Simulation summary

Formula, Method, Remark, Result
MoS2 on PtSe2, r2SCAN+rVV10 with HSE06 band edges, -, conduction-band edge of MoS2 above that of PtSe2 -0.0315 eV
bilayer with LaOBr on top of MoSe2, r2SCAN+rVV10 with HSE06 band edges, -, conduction-band edge of LaOBr above that of MoSe2 1.44 eV
bilayer with W0.25Mo0.75Te2 on top of ZrNCl, r2SCAN+rVV10 with HSE06 band edges, -, conduction-band edge of W0.25Mo0.75Te2 above that of ZrNCl 0.915 eV
bilayer with GeI2 on top of GaTe, r2SCAN+rVV10 with HSE06 band edges, -, conduction-band edge of GeI2 above that of GaTe -0.0739 eV
bilayer with AlOCl on top of BiITe, r2SCAN+rVV10 with HSE06 band edges, -, conduction-band edge of AlOCl above that of BiITe 3.21 eV
bilayer with WSTe on top of MoTeS, r2SCAN+rVV10 with HSE06 band edges, "unreliable, as it has next to no gap", conduction-band edge of WSTe above that of MoTeS 1.31 eV
CaFI on MoSTe, r2SCAN+rVV10 with HSE06 band edges, -, conduction-band edge of CaFI above that of MoSTe 1.45 eV
bilayer with YOI on top of WTeSe, r2SCAN+rVV10 with HSE06 band edges, -, conduction-band edge of YOI above that of WTeSe 1.48 eV
BiOCl on ZnPS3, r2SCAN+rVV10 with HSE06 band edges, -, conduction-band edge of BiOCl above that of ZnPS3 -1.35 eV
bilayer with WSe2 on top of BiClTe, r2SCAN+rVV10 with HSE06 band edges, -, conduction-band edge of WSe2 above that of BiClTe 0.893 eV
arsenene on HfNI, r2SCAN+rVV10 with HSE06 band edges, -, conduction-band edge of arsenene above that of HfNI 0.362 eV
bilayer with Ca(OH)2 on top of SbI3, r2SCAN+rVV10 with HSE06 band edges, -, conduction-band edge of Ca(OH)2 above that of SbI3 3.03 eV
bilayer with MoSSe on top of PtTeS, r2SCAN+rVV10 with HSE06 band edges, -, conduction-band edge of MoSSe above that of PtTeS 1.45 eV
HfSe2 on PtS2, r2SCAN+rVV10 with HSE06 band edges, -, conduction-band edge of HfSe2 above that of PtS2 -0.487 eV
bilayer with SnS2 on top of GeBi2Te4, r2SCAN+rVV10 with HSE06 band edges, -, conduction-band edge of SnS2 above that of GeBi2Te4 -0.0383 eV
bilayer with CaI2 on top of PtO2, r2SCAN+rVV10 with HSE06 band edges, -, conduction-band edge of CaI2 above that of PtO2 2.34 eV